First-principles data

Task: estimate the r2SCAN ΔSCF result for a defect pair of nitrogen replacing oxygen and an indium vacancy in InGaZnO4 in P2/m (Ga and Zn ordered in rows, charge +2, on the In site with 6 O at 2.15 to 2.21 Å and the O site with 1 Ga at 1.94 Å and 3 In at 2.21 to 2.23 Å, atom: O with 1 N at 1.27 Å and 2 In at 2.38 to 2.45 Å, 1.3 Å from the defect) (remark: such values missed their lab check; less sure, as charge may have moved towards the hole).
Answer: O 1s binding energy shift with respect to the corresponding site in the pristine bulk 3.48 eV, O 1s XPS chemical shift vs. the mean of all oxygen sites in the defect-free crystal 3.25 eV and ΔEB(O 1s) due to final-state effects (vs. the same site in the pristine host) 0.00 eV

Q: What does r2SCAN ΔSCF on r2SCAN+rVV10 geometries give for an O atom (in CHO2; bonded to C, and to Al of the surface) of reacted HCOOH (split into CHO2 (on Al) and H (on O)) on am-Al2O3 with a surface OH concentration of 7.2 per nm² (surface coverage 0.90 nm⁻²) (remark: not checked against measurements; one small patch, and a learned potential made the glass; the surface is metastable, as it has a lower form; other products may be lower)?
A: The O 1s core-level shift (CLS) from the line of O bound to C in gas-phase HCOOH is -1.11 eV, the O 1s XPS shift due to initial-state effects, relative to C-bound O in HCOOH vapor is 0.21 eV and the final-state effect on the O 1s core-electron binding energy shift from O bonded to C in gaseous HCOOH is -1.32 eV.

Q: What does r2SCAN ΔSCF give for an O atom (neighbours Ga at 1.83 Å (which has 3 O), Zn at 1.90 Å (4 O), Zn at 2.02 Å (5 O); 2.44 Å from the defect) at an O vacancy holding one H (charge -1; as H on metal; the missing O was bonded to 2 Ga and 1 Zn; nearest metals Ga at 1.8 Å, Zn at 1.9 Å, Ga at 2.7 Å, Ga at 3.1 Å and Ga at 3.4 Å) in non-crystalline In–Ga–Zn oxide with [In]:[Ga]:[Zn] = 1:1:4 (remark: not checked against measurements; a learned potential made the glass; it may ionize in a larger cell; metals trap two of the electrons, and in HSE06 such forms are almost never as stable as charge +1; without the cell's charged background, about 0.2 eV higher per unit of positive charge)?
A: The O 1s core-level binding energy shift relative to the O average in the defect-free film is -0.96 eV.

Task: estimate the PBEsol ΔSCF on r2SCAN geometries result for a defect pair of interstitial oxygen and interstitial oxygen in monoclinic HfO2 (charge -2, atom: O with 3 Hf at 2.06 to 2.28 Å and 4 O at 2.39 to 2.61 Å, 2.4 Å from the defect) (remark: such values missed their lab check).
Answer: O 1s binding energy shift with respect to the corresponding site in the pristine bulk -0.99 eV and O 1s XPS chemical shift vs. the mean of all oxygen sites in the defect-free crystal -1.22 eV

Q: What does r2SCAN ΔSCF on HSE06 geometries give for an O atom (bonded to 1 Si at 1.71 Å and 2 Hf at 2.07 to 2.16 Å; 3.0 Å from the defect's centre; 0.2 Å into the monoclinic HfO2 from the interface) at interstitial H (charge +1; 2.2 Å into the amorphous SiO2 from the interface) in a stack of interface model of monoclinic HfO2(001) on a-SiO2 (remark: atoms' shifts narrowly missed their lab check; one small model of the interface; includes a wider rearrangement of the stack)?
A: The O 1s core-level shift relative to the mean binding energy inside the defect-free monoclinic HfO2 is 1.23 eV.

Q: What does HSE06 ΔSCF give for an O atom (bonded to 2 Si at 1.63 to 1.64 Å with an angle of 131°; 3.5 Å from the defect's centre; 1.7 Å into the Si from the interface) at a Si dangling bond (backed by three Si, a model of the Pb1 centre) (charge -1; 0.7 Å into the Si from the interface) in a stack of SiO2 on Si(001) (model 3) (remark: atoms' shifts narrowly missed their lab check; one small model of the interface)?
A: The ΔBE (O 1s, same atom, with defect minus without) is -0.71 eV.

Q: What does HSE06 ΔSCF on r2SCAN geometries give for an O atom (neighbours Zn at 1.96 Å (which has 4 O), Zn at 1.99 Å (5 O), Zn at 2.07 Å (4 O), In at 2.18 Å (5 O)) in non-crystalline In–Ga–Zn oxide with [In]:[Ga]:[Zn] = 5:1:6 (no defects, quench #4) (remark: not checked against measurements; a learned potential made the glass)?
A: The O 1s core-level binding energy shift relative to the O average in the defect-free film is -0.05 eV.

Task: estimate the HSE06 ΔSCF on r2SCAN geometries result for an O atom (neighbours Zn at 2.02 Å (which has 4 O), In at 2.18 Å (6 O), In at 2.19 Å (5 O), In at 2.23 Å (6 O); 2.67 Å from the defect) at interstitial H (charge -1; as H on metal; nearest metals Zn at 1.7 Å, Zn at 1.8 Å, In at 2.2 Å, Zn at 3.3 Å and Zn at 3.3 Å) in amorphous InZnO_x (In/Zn = 1/1) (remark: not checked against measurements; a learned potential made the glass; usually not the lowest form at this charge; includes a lasting rearrangement of the glass; without the cell's charged background, about 0.2 eV higher per unit of positive charge).
Answer: O 1s core-level binding energy shift relative to the O average in the defect-free film -0.53 eV